First-principles data

compound & symmetry & case & theory & remark & result \\
\hline
Mo$_3$Se$_4$S$_2$ & P3m1, #156 & n-type carriers & HSE06 + SOC & - & Seebeck coefficient at 900 K and a carrier concentration of 1e+18 cm⁻³ -362 uV/K; Seebeck coefficient at 900 K and a carrier concentration of 1e+19 cm⁻³ -370 uV/K; Seebeck coefficient at 900 K and a carrier concentration of 1e+20 cm⁻³ -178 uV/K; Seebeck coefficient at 900 K and a carrier concentration of 1e+21 cm⁻³ -36 uV/K \\
HgSnS & Cmcm, #63 & - & r²SCAN + SOC & The undoped crystal's own electrons and holes change the coefficient by 10 μV/K or more up to 10²⁰ per cm³ at 300 K, up to 10²⁰ at 600 K and up to 10²⁰ at 900 K, and the second set's often at heavier doping and lower temperature too. Those values, of which some even have their sign reversed, hang on the overlap, and on giving electrons and holes the same relaxation time. r2SCAN can close a real gap. HSE06 gives these bands no gap & intrinsic a-axis thermopower at 300 K -42 uV/K; intrinsic a-axis thermopower at 600 K -66 uV/K; intrinsic a-axis thermopower at 900 K -84 uV/K; intrinsic Seebeck coefficient along the b axis at 300 K -65 uV/K; intrinsic Seebeck coefficient along the b axis at 600 K -97 uV/K; intrinsic Seebeck coefficient along the b axis at 900 K -115 uV/K \\